When a sheet of ordered SnS0.5Se0.5 in Pmc21 (2 ML) is calculated with LDA (remark: doubtful), the ionisation energy is 4.71 eV. When the (110) CsCl-type LaMg surface (14.0 Å thick) is calculated with GGA-PBE, the D(E) averaged from about 0.2 eV below to about 0.2 eV above EF is 1.134 states/eV per atom. When a neutral selenium vacancy (6-fold site) in GeSb2Se2Te2 in R3m (28-atom simulation cell, with respect to the elemental phases) is calculated with GGA-PBE (remark: doubtful: it includes the strain energy of another functional's geometry), the formation energy is 1.61 eV. We ran GGA-PBE on ordered Cd0.25Hg0.5Zn0.25S in Cm and found that its calculated direct band gap is 0.307 eV. We ran WC on the (110) B2 NiBe surface (9.1 Å thick) (remark: doubtful: it includes the strain energy of another functional's geometry) and found that its surface energy per unit area is 2.57 J/m2. When the (11-20) surface of NiAs-type NiTe in P63/mmc (7.9 Å film) is calculated with GGA-PBEsol, the D(E) averaged from about 0.2 eV below to about 0.2 eV above EF is 0.642 states/eV per atom. We ran GGA-PBE on a neutral N interstitial in Ti2CN in Pmm2 (32-atom cell) and found that its largest host-atom relaxation distance is 1.266 Å. We ran GGA-PBEsol on ordered Ga0.5Al0.5As in P3m1 and found that its calculated band gap Eg is 0.71 eV. We ran MEAM (force field) on the (111) bcc Mo surface (5.4 Å thick) and found that its surface energy per unit area is 2.96 J/m2. Experimentally, Mo (bcc, Im-3m) has a mean surface energy of 2.2 J/m². When substitutional germanium on the gallium site (site 2 of 2) in ordered In0.5GaAl0.5O3 in R3 (1 in every 8 substituted) is calculated with GGA-PBEsol, the lattice parameter along the a axis is 5.090 Å, the cell length c is 13.73 Å, the avg. dopant–NN distance (6 neighbors) is 1.945 Å and the relative change in volume per atom is 1.187 %. We ran PBEsol+D3(BJ) on InKTe2 in I4/mcm and found that its calculated band gap Eg is 0.84 eV. When YAlO3 in R-3c is calculated with LDA, the low-frequency dielectric constant is 40.1. Measurements on YAlO3 (Pnma) find a static permittivity of 16 (300 K, at 10 GHz).